First-principles data

r²SCAN+rVV10 run on (In, Ta) co-doped CaTiO3 perovskite (1 In and 1 Ta on Ti sites per 8 f.u.), most stable of the configurations tested, unstressed, P1 space group (remark: not checked against measurements) finished: avg. bond distance for In = 2.110 Å, length of the shortest bond to any indium atom = 2.104 Å, ECoN(In) = 6, largest deviation of In from its ideal lattice site = 0.01 Å, largest deviation of O from its ideal lattice site = 0.62 Å